Relaxed structures from a DFT study of Zn on Al's site in Al7BN8 (Cm)

They can include metastable forms and reference structures, such as a clean host or a free molecule. Learned potentials proposed many of the starting structures, and made any amorphous part.

A periodic cell (Al41B6N48Zn, charge -3), relaxed in HSE06:
96
Lattice="9.7657 0 0.0055 4.8829 -9.1373 0.0027 -0.0177 0 -10.5579" pbc="T T T"
N 7.989 -3.039 -10.525
Al 9.866 -3.03 -10.535
Al 4.985 -0.016 -10.539
N 10.378 -7.595 -9.656
Al 12.275 -7.58 -9.717
Al 2.479 -4.597 -9.725
Al 7.368 -4.554 -9.667
N 10.362 -4.587 -9.658
N 5.339 -7.631 -9.637
Zn 7.353 -7.61 -9.624
N 5.485 -4.55 -9.643
N 5.483 -1.564 -9.62
Al 7.357 -1.566 -9.621
Al 2.48 -1.46 -9.629
N 10.357 -1.488 -9.624
Al 4.93 -7.595 -7.861
Al 9.818 -7.642 -7.874
N 12.77 -7.496 -7.856
N 3.027 -4.684 -7.887
Al 4.945 -4.597 -7.866
Al 9.827 -4.563 -7.881
N 7.909 -4.451 -7.803
N 7.915 -1.654 -7.775
Al 4.942 -1.519 -7.849
Al 9.839 -1.527 -7.846
N 3.03 -1.401 -7.774
N 7.938 -7.78 -7.66
N 10.555 -6.095 -7.063
B 12.211 -6.108 -7.082
N 5.698 -9.134 -7.004
B 7.356 -9.113 -6.967
Al 12.266 -9.108 -6.964
N 5.528 -6.093 -6.972
Al 7.372 -6.116 -6.962
Al 2.503 -3.079 -6.982
N 5.703 -3.052 -7.014
N 10.422 -3.055 -7.002
B 7.338 -3.042 -6.99
N 5.546 -0.01 -6.994
N 12.704 -6.093 -5.625
N 7.869 -3.035 -5.416
N 2.986 -0.024 -5.37
Al 5.008 -9.132 -5.25
Al 9.774 -9.13 -5.267
Al 9.923 -6.094 -5.271
Al 5.001 -3.051 -5.255
Al 9.778 -3.061 -5.275
N 12.895 -9.09 -5.23
Al 4.809 -6.093 -5.229
N 8.03 -6.082 -5.242
N 3.126 -3.098 -5.245
N 5.52 -7.604 -4.365
N 10.399 -7.636 -4.364
N 5.515 -4.576 -4.369
Al 7.383 -4.592 -4.364
N 10.401 -4.55 -4.365
Al 2.493 -1.59 -4.357
N 10.37 -1.555 -4.358
N 5.496 -1.502 -4.358
Al 7.382 -1.465 -4.36
Al 7.392 -7.583 -4.347
Al 12.326 -7.503 -4.281
Al 2.56 -4.682 -4.29
Al 4.87 -7.566 -2.602
Al 9.88 -7.613 -2.579
Al 4.862 -4.612 -2.605
Al 9.878 -4.567 -2.583
Al 4.932 -1.555 -2.573
Al 9.825 -1.487 -2.572
N 7.954 -7.468 -2.519
N 7.949 -4.682 -2.543
N 3.021 -1.586 -2.528
N 7.914 -1.466 -2.523
N 12.749 -7.964 -2.417
N 2.98 -4.212 -2.425
Al 12.345 -6.086 -1.914
N 5.53 -9.1 -1.729
Al 7.376 -9.088 -1.693
N 5.749 -6.083 -1.732
B 7.371 -6.061 -1.712
N 10.47 -6.089 -1.747
N 5.528 -3.078 -1.724
Al 7.371 -3.082 -1.706
B 2.453 -2.968 -1.704
N 10.563 -2.998 -1.719
B 7.329 -0.071 -1.7
N 5.69 -0.048 -1.728
N 7.915 -5.993 -0.211
N 12.886 -6.076 -0.08
N 2.972 -3.001 -0.092
N 7.847 -0.059 -0.103
Al 14.632 -9.128 -0.004
Al 5 -6.096 -0.004
Al 9.784 -6.096 -0.039
Al 4.868 -3.05 -0.005
N 3.166 -0.059 -0.013

A periodic cell (Al41B6N48Zn, net moment 1 μB), relaxed in HSE06 with forces of up to 0.13 eV/Å left:
96
Lattice="9.7657 0 0.0055 4.8829 -9.1373 0.0027 -0.0177 0 -10.5579" pbc="T T T"
Al 9.967 -9.132 -10.535
Al 4.989 -6.095 -10.543
N 12.876 -6.07 -10.541
N 8.01 -3.052 -10.537
Al 9.888 -3.049 -10.532
N 5.354 -7.645 -9.634
Zn 7.334 -7.598 -9.586
N 10.39 -7.583 -9.625
Al 12.285 -7.572 -9.633
Al 2.48 -4.597 -9.638
N 10.367 -4.596 -9.633
N 5.487 -4.548 -9.641
Al 7.366 -4.543 -9.649
N 5.496 -1.557 -9.631
Al 7.377 -1.564 -9.639
Al 2.471 -1.485 -9.605
N 10.366 -1.495 -9.633
Al 4.954 -4.594 -7.86
Al 9.834 -4.566 -7.854
Al 4.955 -1.522 -7.852
Al 4.937 -7.612 -7.849
Al 9.843 -7.644 -7.844
N 12.784 -7.482 -7.769
N 3.033 -4.704 -7.795
N 7.915 -4.458 -7.803
N 7.919 -1.662 -7.795
Al 9.838 -1.535 -7.848
N 3.038 -1.404 -7.785
N 7.947 -7.8 -7.686
B 7.344 -9.128 -6.966
N 5.542 -6.101 -6.993
Al 7.381 -6.11 -6.976
N 10.587 -6.095 -7.01
B 12.212 -6.103 -6.989
Al 2.497 -3.055 -6.977
N 5.708 -3.057 -7.017
B 7.332 -3.051 -6.997
N 10.423 -3.052 -6.993
N 0.824 -0.005 -7.007
N 5.549 -0.02 -6.987
Al 7.382 -0.008 -6.974
N 12.742 -6.094 -5.394
N 7.86 -3.049 -5.411
N 2.977 -0.017 -5.374
Al 4.877 -6.096 -5.279
N 8.019 -6.09 -5.251
Al 9.897 -6.096 -5.256
Al 9.761 -3.052 -5.278
N 3.137 -3.05 -5.253
Al 5.015 -3.05 -5.258
Al 0.134 -0.005 -5.254
Al 4.877 -0.007 -5.276
N 8.023 -0.006 -5.251
Al 12.262 -7.653 -4.364
N 5.496 -7.591 -4.356
Al 7.377 -7.582 -4.371
N 10.381 -7.645 -4.36
N 5.491 -4.597 -4.359
Al 7.372 -4.6 -4.377
Al 2.494 -4.538 -4.366
N 10.379 -4.545 -4.356
Al 2.49 -1.565 -4.363
N 5.496 -1.504 -4.354
Al 7.378 -1.494 -4.367
N 10.375 -1.557 -4.349
Al 4.959 -7.622 -2.579
Al 9.845 -7.601 -2.585
Al 4.961 -4.555 -2.579
Al 9.843 -4.58 -2.579
Al 4.963 -1.535 -2.577
Al 9.841 -1.512 -2.573
N 12.81 -7.744 -2.517
N 7.926 -7.476 -2.533
N 7.924 -4.682 -2.54
N 3.042 -4.428 -2.517
N 3.04 -1.653 -2.509
N 7.924 -1.393 -2.519
N 5.545 -9.135 -1.712
Al 7.376 -9.11 -1.732
N 10.606 -9.135 -1.75
N 5.711 -6.087 -1.742
B 7.346 -6.074 -1.737
N 10.437 -6.093 -1.726
Al 12.271 -6.087 -1.706
B 2.454 -3.039 -1.719
N 5.548 -3.044 -1.712
Al 7.388 -3.044 -1.705
N 10.597 -3.044 -1.73
B 7.343 -0.002 -1.728
N 7.898 -6.043 -0.224
N 2.983 -3.028 -0.122
N 7.845 -0.01 -0.132
Al 9.782 -6.099 -0.008
Al 4.887 -3.046 0.003
N 3.218 -0.073 -0.037
Al 9.746 -0.003 0.001

A periodic cell (Al41B6N48Zn, charge +3, net moment 2 μB), relaxed in HSE06 with forces of up to 0.19 eV/Å left:
96
Lattice="9.7657 0 0.0055 4.8829 -9.1373 0.0027 -0.0177 0 -10.5579" pbc="T T T"
Al 5.06 -0.027 -10.551
Al 10.02 -6.11 -10.456
N 8.016 -3.09 -10.538
Al 9.905 -3.065 -10.538
Zn 7.093 -7.927 -9.79
N 10.542 -7.649 -9.665
Al 12.413 -7.623 -9.678
Al 7.357 -1.551 -9.656
Al 2.484 -1.531 -9.674
N 5.245 -7.66 -9.641
Al 2.527 -4.59 -9.635
N 5.516 -4.572 -9.641
N 10.419 -4.567 -9.586
N 5.479 -1.583 -9.622
N 10.369 -1.509 -9.641
N 8.162 -6.183 -9.541
Al 7.332 -4.352 -9.444
N 8.258 -6.785 -8.411
Al 10.188 -7.521 -7.901
Al 4.939 -4.566 -7.854
Al 9.802 -1.551 -7.877
Al 4.942 -1.497 -7.851
Al 4.921 -7.613 -7.826
N 12.774 -7.473 -7.758
N 3.059 -4.707 -7.792
Al 9.853 -4.506 -7.821
N 7.896 -1.595 -7.799
N 2.989 -1.398 -7.753
N 7.918 -4.22 -7.689
N 10.369 -9.086 -7.012
Al 12.241 -9.13 -6.959
N 5.567 -6.099 -7.015
B 12.254 -6.056 -6.958
N 10.643 -6.012 -6.979
Al 2.492 -3.108 -6.96
N 5.689 -3.019 -7.008
B 7.339 -2.953 -6.955
N 10.429 -3.013 -6.967
N 0.85 -0.049 -6.996
Al 7.346 -5.806 -6.94
B 2.291 -0.45 -6.78
N 12.744 -6.093 -5.394
N 7.846 -3.007 -5.375
N 2.938 -0.083 -5.449
Al 4.864 -6.098 -5.282
N 8.012 -6.11 -5.304
Al 9.896 -6.093 -5.254
Al 4.993 -3.047 -5.257
Al 9.745 -3.037 -5.258
Al 4.863 -0.015 -5.288
N 3.119 -3.074 -5.249
Al 0.073 -0.024 -5.232
N 7.98 -0.007 -5.246
Al 7.33 -7.623 -4.477
Al 12.231 -7.652 -4.368
N 5.473 -7.605 -4.382
N 10.337 -7.647 -4.362
Al 2.469 -4.553 -4.367
N 5.496 -4.604 -4.375
Al 7.367 -4.576 -4.413
N 5.465 -1.499 -4.365
N 10.347 -4.553 -4.345
Al 2.468 -1.631 -4.322
N 10.365 -1.553 -4.34
Al 7.344 -1.486 -4.339
Al 4.918 -7.679 -2.606
Al 9.823 -7.62 -2.582
N 7.866 -7.462 -2.596
N 7.876 -4.786 -2.554
Al 9.828 -4.606 -2.573
Al 4.919 -4.546 -2.608
Al 4.944 -1.552 -2.584
Al 9.819 -1.541 -2.571
N 12.778 -7.759 -2.526
N 3.011 -4.46 -2.528
N 3.026 -1.695 -2.523
N 7.902 -1.427 -2.513
B 7.195 -6.125 -2.238
N 5.748 -6.119 -1.799
N 5.698 -0.017 -1.764
N 10.371 -6.112 -1.677
Al 12.245 -6.108 -1.722
B 2.448 -3.077 -1.728
N 5.534 -3.07 -1.724
Al 7.359 -3.078 -1.701
N 10.578 -3.076 -1.734
N 0.659 -0.02 -1.729
Al 2.491 -0.048 -1.738
B 7.317 -0.037 -1.738
N 7.85 -0.058 -0.175
N 2.988 -3.072 -0.131
N 3.222 -0.105 -0.053
Al 4.998 -6.083 -0.013
N 12.898 -6.07 -0.009
Al 4.878 -3.056 -0.013
Al 9.711 -0.067 -0.04

A periodic cell (Al41B6N48Zn, charge +3), relaxed in HSE06 with forces of up to 0.14 eV/Å left:
96
Lattice="9.7657 0 0.0055 4.8829 -9.1373 0.0027 -0.0177 0 -10.5579" pbc="T T T"
Al 9.998 -6.152 -10.468
N 8.008 -3.096 -10.539
Al 9.891 -3.068 -10.541
Zn 7.139 -7.907 -9.754
N 10.554 -7.675 -9.678
Al 12.403 -7.63 -9.68
Al 7.36 -1.56 -9.654
Al 2.481 -1.534 -9.67
N 5.292 -7.654 -9.639
Al 2.513 -4.608 -9.637
N 5.512 -4.579 -9.644
N 10.391 -4.582 -9.595
N 5.478 -1.59 -9.624
N 10.369 -1.512 -9.641
N 8.284 -6.108 -9.483
Al 7.334 -4.37 -9.436
N 8.342 -6.722 -8.359
Al 10.139 -7.541 -7.925
Al 4.94 -4.568 -7.855
Al 4.942 -1.498 -7.851
Al 9.795 -1.547 -7.877
Al 4.921 -7.612 -7.828
N 12.78 -7.476 -7.768
N 3.052 -4.706 -7.798
Al 9.843 -4.492 -7.816
N 7.893 -1.588 -7.796
N 2.989 -1.397 -7.755
N 7.912 -4.204 -7.676
N 10.365 -9.088 -7.012
Al 12.234 -9.125 -6.965
N 5.559 -6.101 -7.012
B 12.242 -6.058 -6.975
N 10.622 -6.02 -6.991
Al 7.346 -5.81 -6.954
Al 2.49 -3.107 -6.96
N 5.679 -3.016 -7.006
N 10.429 -3.005 -6.964
B 7.333 -2.949 -6.952
N 0.851 -0.044 -6.997
B 2.291 -0.45 -6.779
N 12.73 -6.093 -5.41
N 7.84 -2.999 -5.371
N 2.937 -0.081 -5.45
Al 4.857 -6.095 -5.282
N 8.003 -6.108 -5.302
Al 9.885 -6.094 -5.259
Al 4.989 -3.047 -5.257
Al 9.739 -3.034 -5.257
Al 4.861 -0.018 -5.29
N 3.115 -3.073 -5.247
Al 0.07 -0.021 -5.23
N 7.978 -0.004 -5.25
Al 7.33 -7.621 -4.477
N 5.471 -7.602 -4.382
N 10.335 -7.648 -4.37
Al 12.228 -7.649 -4.372
Al 2.466 -4.556 -4.367
N 5.492 -4.603 -4.376
Al 7.365 -4.574 -4.418
N 10.346 -4.551 -4.352
N 5.461 -1.5 -4.362
Al 2.468 -1.627 -4.319
N 10.365 -1.55 -4.34
Al 7.341 -1.482 -4.339
Al 4.915 -7.677 -2.607
Al 9.829 -7.623 -2.59
N 7.871 -7.463 -2.593
N 7.878 -4.785 -2.555
Al 9.829 -4.61 -2.578
Al 4.914 -4.549 -2.612
Al 4.943 -1.554 -2.583
Al 9.818 -1.541 -2.571
N 12.778 -7.762 -2.53
N 3.007 -4.459 -2.526
N 3.025 -1.692 -2.517
N 7.902 -1.431 -2.513
B 7.2 -6.123 -2.241
N 5.753 -6.118 -1.798
N 5.702 -0.021 -1.766
N 10.374 -6.117 -1.683
Al 12.245 -6.113 -1.725
B 2.442 -3.078 -1.726
N 5.526 -3.075 -1.724
Al 7.353 -3.081 -1.701
N 10.571 -3.077 -1.735
N 0.66 -0.018 -1.73
Al 2.489 -0.041 -1.739
B 7.324 -0.042 -1.738
N 7.862 -0.062 -0.174
N 2.978 -3.08 -0.126
Al 5 -6.088 -0.018
N 12.905 -6.08 -0.011
Al 4.877 -3.064 -0.01
N 3.224 -0.093 -0.046
Al 9.724 -0.064 -0.037
Al 5.086 -0.041 0.001

A periodic cell (Al41B6N48Zn, charge +2, net moment 1 μB), relaxed in DD-RSH-CAM with forces of up to 0.22 eV/Å left:
96
Lattice="9.7657 0 0.0055 4.8829 -9.1373 0.0027 -0.0177 0 -10.5579" pbc="T T T"
N 8.009 -3.1 -10.533
Al 9.898 -3.076 -10.532
Al 5.056 -0.025 -10.548
Al 9.939 -6.129 -10.429
Zn 7.197 -7.863 -9.699
N 10.558 -7.66 -9.672
Al 12.4 -7.62 -9.669
Al 7.359 -1.563 -9.655
Al 2.479 -1.531 -9.68
N 5.291 -7.666 -9.641
N 8.23 -6.099 -9.565
Al 2.528 -4.602 -9.64
N 5.511 -4.567 -9.64
N 10.437 -4.566 -9.591
N 5.48 -1.581 -9.623
N 10.367 -1.516 -9.641
Al 7.352 -4.417 -9.448
N 8.302 -6.769 -8.339
Al 10.048 -7.51 -7.939
Al 4.947 -4.564 -7.854
Al 9.796 -1.559 -7.877
Al 4.944 -1.488 -7.851
Al 4.937 -7.603 -7.837
N 12.805 -7.471 -7.76
N 3.064 -4.704 -7.795
Al 9.839 -4.522 -7.832
N 7.893 -1.576 -7.797
N 2.986 -1.407 -7.751
N 7.902 -4.199 -7.681
N 10.359 -9.07 -7.022
Al 12.227 -9.103 -6.972
N 5.567 -6.091 -7.011
B 12.248 -6.071 -6.969
N 10.652 -6.031 -6.991
Al 7.37 -5.84 -6.999
Al 2.483 -3.12 -6.961
N 5.678 -3.007 -7.003
B 7.334 -2.953 -6.959
N 10.422 -3.025 -6.969
N 0.849 -0.06 -6.991
B 2.287 -0.459 -6.778
N 12.746 -6.096 -5.385
N 7.845 -3 -5.366
N 2.937 -0.089 -5.446
Al 4.866 -6.095 -5.292
N 8.007 -6.107 -5.318
Al 9.893 -6.096 -5.271
Al 4.985 -3.043 -5.258
Al 9.741 -3.043 -5.261
Al 4.865 -0.011 -5.297
N 3.11 -3.076 -5.246
Al 0.064 -0.026 -5.234
N 7.971 -0.004 -5.25
Al 7.328 -7.617 -4.49
N 5.47 -7.608 -4.386
N 10.334 -7.645 -4.361
Al 12.227 -7.65 -4.368
Al 2.465 -4.559 -4.366
N 5.488 -4.6 -4.377
Al 7.36 -4.581 -4.437
N 5.459 -1.496 -4.364
N 10.345 -4.559 -4.346
Al 2.461 -1.632 -4.321
N 10.358 -1.556 -4.339
Al 7.339 -1.484 -4.343
Al 4.917 -7.678 -2.608
Al 9.827 -7.613 -2.578
N 7.865 -7.463 -2.606
N 7.873 -4.784 -2.569
Al 9.829 -4.616 -2.571
Al 4.917 -4.545 -2.609
Al 4.942 -1.549 -2.582
Al 9.817 -1.543 -2.568
N 12.779 -7.755 -2.527
N 3.009 -4.466 -2.527
N 3.024 -1.685 -2.527
N 7.901 -1.432 -2.515
B 7.194 -6.124 -2.249
N 5.748 -6.118 -1.808
N 5.7 -0.018 -1.761
N 10.37 -6.112 -1.662
Al 12.238 -6.111 -1.701
B 2.446 -3.079 -1.72
N 5.532 -3.069 -1.725
Al 7.357 -3.083 -1.695
N 10.573 -3.078 -1.733
N 0.657 -0.02 -1.732
Al 2.487 -0.039 -1.726
B 7.323 -0.038 -1.727
N 7.867 -0.06 -0.171
N 2.993 -3.074 -0.133
N 3.217 -0.112 -0.053
Al 5.017 -6.093 0
N 12.923 -6.078 -0.005
Al 4.884 -3.06 -0.008
Al 9.732 -0.055 -0.029

A periodic cell (Al41B6N48Zn, charge +1), relaxed in DD-RSH-CAM with forces of up to 0.12 eV/Å left:
96
Lattice="9.7657 0 0.0055 4.8829 -9.1373 0.0027 -0.0177 0 -10.5579" pbc="T T T"
Al 5.029 -6.099 -10.545
N 8.011 -3.095 -10.536
Al 9.9 -3.081 -10.524
Al 5.047 -0.008 -10.537
Al 9.871 -6.114 -10.403
Zn 7.225 -7.823 -9.687
N 10.565 -7.644 -9.67
Al 12.406 -7.609 -9.661
N 8.154 -6.11 -9.71
Al 7.356 -1.569 -9.654
Al 2.477 -1.519 -9.68
N 5.278 -7.679 -9.64
Al 2.536 -4.607 -9.638
N 5.51 -4.554 -9.641
N 10.458 -4.559 -9.584
N 5.478 -1.573 -9.621
N 10.365 -1.518 -9.639
Al 7.377 -4.463 -9.472
N 8.27 -6.847 -8.309
Al 9.986 -7.484 -7.948
Al 4.966 -4.563 -7.856
Al 9.793 -1.566 -7.875
Al 4.959 -7.603 -7.84
N 3.081 -4.701 -7.792
Al 9.825 -4.548 -7.84
N 7.892 -1.57 -7.797
Al 4.944 -1.477 -7.849
N 12.824 -7.466 -7.749
N 7.896 -4.202 -7.689
N 2.985 -1.417 -7.749
N 10.356 -9.055 -7.022
Al 12.221 -9.089 -6.978
N 5.573 -6.087 -7.004
B 12.254 -6.076 -6.969
N 10.676 -6.034 -6.985
Al 7.395 -5.877 -7.039
Al 2.479 -3.128 -6.965
N 5.677 -2.999 -6.999
B 7.331 -2.959 -6.972
N 10.416 -3.039 -6.971
N 0.846 -0.071 -6.984
B 2.289 -0.456 -6.785
N 12.754 -6.096 -5.372
N 7.845 -3 -5.367
N 2.938 -0.089 -5.446
Al 4.871 -6.094 -5.293
N 8.009 -6.108 -5.323
Al 9.897 -6.096 -5.276
Al 4.983 -3.041 -5.258
Al 9.74 -3.049 -5.264
Al 4.867 -0.005 -5.298
N 3.106 -3.076 -5.246
Al 0.061 -0.027 -5.235
N 7.966 -0.001 -5.248
Al 7.333 -7.615 -4.492
N 5.473 -7.61 -4.386
N 10.337 -7.642 -4.355
Al 12.23 -7.645 -4.36
Al 2.47 -4.562 -4.36
N 5.489 -4.596 -4.375
Al 7.361 -4.585 -4.448
N 5.459 -1.494 -4.362
N 10.349 -4.559 -4.342
Al 2.461 -1.629 -4.322
N 10.357 -1.558 -4.34
Al 7.34 -1.485 -4.344
Al 4.917 -7.674 -2.605
Al 9.828 -7.605 -2.568
N 7.866 -7.463 -2.61
N 7.873 -4.783 -2.573
Al 9.829 -4.618 -2.565
Al 4.917 -4.547 -2.605
Al 4.94 -1.543 -2.576
Al 9.817 -1.544 -2.566
N 12.778 -7.751 -2.521
N 3.01 -4.464 -2.522
N 3.023 -1.682 -2.53
N 7.901 -1.434 -2.518
B 7.197 -6.124 -2.24
N 5.747 -6.116 -1.815
N 5.7 -0.014 -1.756
Al 12.233 -6.108 -1.683
B 2.449 -3.076 -1.71
N 5.532 -3.066 -1.727
Al 7.36 -3.084 -1.693
N 10.574 -3.075 -1.731
N 0.654 -0.02 -1.735
Al 2.487 -0.033 -1.719
B 7.321 -0.035 -1.715
N 10.368 -6.107 -1.649
N 7.867 -0.062 -0.171
N 2.996 -3.07 -0.133
N 3.215 -0.122 -0.06
N 12.944 -6.074 -0.004
Al 4.887 -3.055 -0.003
Al 9.736 -0.052 -0.024

A periodic cell (Al41B6N48Zn, net moment 1 μB), relaxed in DD-RSH-CAM:
96
Lattice="9.7657 0 0.0055 4.8829 -9.1373 0.0027 -0.0177 0 -10.5579" pbc="T T T"
Al 4.983 -6.093 -10.55
N 12.867 -6.091 -10.546
N 8.016 -3.056 -10.538
Al 9.898 -3.049 -10.537
Al 5.024 -0.018 -10.544
Al 2.487 -4.608 -9.652
Al 2.503 -1.504 -9.664
N 5.37 -7.627 -9.639
N 10.376 -7.602 -9.629
Al 12.276 -7.593 -9.642
N 5.48 -4.55 -9.641
N 10.367 -4.603 -9.64
Al 7.34 -4.499 -9.612
N 5.507 -1.567 -9.638
Al 7.379 -1.559 -9.649
N 10.381 -1.499 -9.644
Zn 7.323 -7.812 -9.496
Al 4.936 -7.602 -7.852
Al 4.949 -4.593 -7.857
Al 9.844 -4.571 -7.856
Al 4.961 -1.525 -7.863
Al 9.856 -1.534 -7.86
Al 9.852 -7.65 -7.836
N 12.787 -7.494 -7.782
N 3.034 -4.71 -7.807
N 7.924 -4.464 -7.8
N 7.931 -1.666 -7.804
N 3.046 -1.412 -7.807
N 7.968 -7.78 -7.631
N 5.713 -9.135 -7.012
B 7.359 -9.123 -6.958
N 5.543 -6.097 -6.995
Al 7.382 -6.114 -6.96
N 10.595 -6.099 -7.013
B 12.217 -6.109 -6.996
Al 2.502 -3.053 -6.992
N 5.716 -3.058 -7.019
N 10.429 -3.054 -7.003
B 7.338 -3.048 -6.994
N 5.558 -0.028 -6.988
Al 7.388 -0.019 -6.979
N 12.749 -6.104 -5.402
N 7.867 -3.05 -5.413
N 2.981 -0.027 -5.366
Al 4.882 -6.098 -5.28
Al 9.896 -6.1 -5.26
N 3.138 -3.058 -5.269
Al 5.014 -3.05 -5.264
Al 9.768 -3.053 -5.289
Al 0.138 -0.008 -5.261
Al 4.88 -0.016 -5.279
N 8.026 -0.009 -5.257
N 8.02 -6.085 -5.239
Al 12.262 -7.66 -4.371
N 5.499 -7.596 -4.363
Al 7.381 -7.589 -4.372
N 10.381 -7.649 -4.365
N 5.497 -4.595 -4.363
Al 7.373 -4.597 -4.385
Al 2.499 -4.546 -4.383
N 10.385 -4.55 -4.368
Al 2.492 -1.58 -4.367
N 10.376 -1.56 -4.358
N 5.503 -1.511 -4.357
Al 7.382 -1.494 -4.371
Al 4.962 -7.634 -2.587
Al 9.846 -7.612 -2.588
Al 4.956 -4.557 -2.588
Al 9.855 -4.584 -2.592
Al 4.959 -1.544 -2.581
Al 9.85 -1.514 -2.579
N 12.812 -7.75 -2.526
N 7.922 -7.478 -2.532
N 7.928 -4.685 -2.544
N 3.042 -4.449 -2.536
N 3.038 -1.674 -2.533
N 7.93 -1.402 -2.525
N 5.715 -6.093 -1.754
B 7.335 -6.08 -1.802
N 10.44 -6.099 -1.734
Al 12.276 -6.099 -1.717
B 2.465 -3.051 -1.728
N 5.553 -3.054 -1.717
N 10.599 -3.054 -1.738
Al 7.388 -3.043 -1.706
N 0.67 -0.002 -1.724
Al 2.509 -0.006 -1.71
N 5.725 -0.006 -1.748
B 7.343 -0.007 -1.729
N 7.923 -5.916 -0.305
N 2.986 -3.068 -0.131
N 7.862 -0.017 -0.135
Al 9.834 -6.112 -0.006
Al 4.881 -3.048 -0.007
N 3.201 -0.077 -0.038
Al 9.763 -0.002 -0.007

A periodic cell (Al41B6N48Zn, charge -1), relaxed in DD-RSH-CAM with forces of up to 0.15 eV/Å left:
96
Lattice="9.7657 0 0.0055 4.8829 -9.1373 0.0027 -0.0177 0 -10.5579" pbc="T T T"
Al 4.864 -3.045 -10.554
Al 4.99 -6.098 -10.532
N 12.87 -6.08 -10.543
N 8.012 -3.032 -10.536
Al 9.888 -3.048 -10.53
Al 5.011 -0.007 -10.536
Al 2.477 -4.606 -9.652
Al 7.371 -4.542 -9.669
Al 2.497 -1.482 -9.657
N 5.332 -7.642 -9.631
Zn 7.364 -7.641 -9.629
N 10.381 -7.591 -9.63
Al 12.275 -7.581 -9.643
N 10.366 -4.597 -9.632
N 5.485 -4.544 -9.639
N 5.503 -1.559 -9.629
Al 7.372 -1.556 -9.646
N 10.375 -1.501 -9.635
Al 4.942 -7.604 -7.857
Al 4.958 -4.59 -7.862
Al 9.834 -4.563 -7.857
Al 4.956 -1.517 -7.858
Al 9.852 -1.531 -7.856
Al 9.828 -7.644 -7.847
N 12.781 -7.484 -7.771
N 3.034 -4.705 -7.803
N 7.916 -4.451 -7.802
N 7.928 -1.651 -7.799
N 3.042 -1.408 -7.798
N 7.95 -7.777 -7.65
N 5.709 -9.135 -7.004
B 7.354 -9.109 -6.975
N 5.541 -6.095 -6.989
Al 7.384 -6.116 -6.972
N 10.586 -6.094 -7.008
B 12.211 -6.106 -6.993
Al 2.502 -3.05 -6.989
N 5.71 -3.053 -7.014
B 7.339 -3.053 -7.002
N 10.427 -3.051 -6.994
N 5.55 -0.018 -6.984
Al 7.381 -0.005 -6.973
N 12.745 -6.097 -5.392
N 7.863 -3.046 -5.41
N 2.978 -0.019 -5.358
Al 4.879 -6.094 -5.278
Al 9.89 -6.095 -5.255
N 3.135 -3.054 -5.263
Al 9.762 -3.051 -5.282
Al 5.012 -3.048 -5.26
Al 0.137 -0.003 -5.257
Al 4.874 -0.007 -5.274
N 8.013 -6.083 -5.239
N 8.023 -0.002 -5.249
Al 12.262 -7.652 -4.358
N 5.497 -7.59 -4.355
Al 7.382 -7.581 -4.354
N 10.38 -7.643 -4.358
N 5.492 -4.592 -4.359
Al 7.374 -4.595 -4.371
Al 2.497 -4.541 -4.37
N 10.384 -4.545 -4.36
Al 2.492 -1.571 -4.362
N 10.374 -1.557 -4.355
N 5.5 -1.505 -4.354
Al 7.38 -1.492 -4.366
Al 4.971 -7.625 -2.572
Al 9.843 -7.606 -2.575
Al 4.963 -4.556 -2.576
Al 9.84 -4.58 -2.581
Al 4.955 -1.536 -2.573
Al 9.848 -1.512 -2.573
N 12.815 -7.742 -2.517
N 7.93 -7.487 -2.521
N 7.927 -4.662 -2.55
N 3.045 -4.445 -2.528
N 3.037 -1.671 -2.533
N 7.929 -1.397 -2.524
N 5.71 -6.084 -1.735
B 7.354 -6.066 -1.704
N 10.435 -6.092 -1.725
Al 12.268 -6.092 -1.704
B 2.463 -3.048 -1.721
N 5.55 -3.044 -1.711
Al 7.391 -3.04 -1.701
N 10.598 -3.049 -1.732
N 0.669 -0.003 -1.719
Al 2.514 -0.005 -1.695
N 5.724 -0.002 -1.744
B 7.341 -0.005 -1.718
N 7.896 -5.988 -0.215
N 2.984 -3.065 -0.127
N 7.857 -0.012 -0.138
Al 9.756 -6.098 -0.006
N 3.2 -0.092 -0.035
Al 9.761 0 0.004
